Q: What does r²SCAN+rVV10 give for the reaction PH3(g) → PH2* + H* (dissociative adsorption; PH2 goes to the Ga atom and H to the Bi atom) at two bonded surface atoms (bare Ga and bare Bi) on clean (110) face of GaAs (1.35 nm² cell)?
A: The Bader atomic charge Q(Bi) of the reacting atom in the transition-state structure is -0.08 e, the Bader atomic charge Q(Ga) of the reacting atom in the transition-state structure is 0.69 e, the Bader atomic charge Q(P) of the reacting atom in the transition-state structure is 0.82 e and the Bader atomic charge Q(H) of the reacting atom in the transition-state structure is -0.19 e.